Calculated properties

According to PBEsol, amorphous Ta30Si45C25 (a-Ta30Si45C25) (melt-quench model) (remark: some light atoms bonded to each other; not fully relaxed; a learned potential made the glass) has a minimum C–C nearest-neighbour separation of 1.34 Å, a minimum C–Ta nearest-neighbour separation of 1.99 Å, a minimum C–Si nearest-neighbour separation of 1.80 Å, a minimum Ta–Ta nearest-neighbour separation of 2.77 Å, a minimum Ta–Si nearest-neighbour separation of 2.47 Å and a minimum Si–Si nearest-neighbour separation of 2.28 Å.